Computed values

Cs3RbK2Cl6 in C2/m by r2SCAN+rVV10 → electric field gradient Vzz at Rb 2.24 ×10²¹ V/m², η of the EFG at Rb 0.12, modulus of the rubidium nuclear quadrupole coupling e²Qq/h 7.23 MHz, highest zero-field quadrupole resonance frequency of the Rb nuclei 3.62 MHz, electric field gradient Vzz at K 0.53 ×10²¹ V/m², η of the EFG at K 0.12